DFT (PBEsol) predicts that Mg4SnGe (P4/mmm) has an elastic stiffness constant C44 of 35.07 GPa, a polycrystalline Poisson's ratio ν (Hill average) of 0.221, a longitudinal sound velocity v_l (polycrystalline) of 5.195 km s⁻¹, a transverse elastic wave velocity in the polycrystal of 3.110 km s⁻¹ and a θ_D from elastic constants of 358.0 K.
SevenNet-0+D3(BJ) (machine-learned potential) predicts that NaK₃Te₂O₈ (#164) has an elastic stiffness constant C44 of 6.81 GPa, a polycrystalline Poisson's ratio ν (Hill average) of 0.321, a longitudinal sound velocity v_l (polycrystalline) of 3.703 km s⁻¹, a transverse elastic wave velocity in the polycrystal of 1.903 km s⁻¹ and a θ_D from elastic constants of 243.9 K.
MACE-MPA-0 (machine-learned potential) predicts that CuCa₂AsO₄ (#123) has an elastic stiffness constant C44 of 19.31 GPa, a polycrystalline Poisson's ratio ν (Hill average) of 0.307, a longitudinal sound velocity v_l (polycrystalline) of 5.947 km s⁻¹, a transverse elastic wave velocity in the polycrystal of 3.140 km s⁻¹ and a θ_D from elastic constants of 441.8 K.
Stillinger-Weber (force field) predicts that Hg₂SeTe (#160) has an elastic stiffness constant C44 of 14.61 GPa, a polycrystalline Poisson's ratio ν (Hill average) of 0.345, a longitudinal sound velocity v_l (polycrystalline) of 2.878 km s⁻¹, a transverse elastic wave velocity in the polycrystal of 1.401 km s⁻¹ and a θ_D from elastic constants of 149.4 K.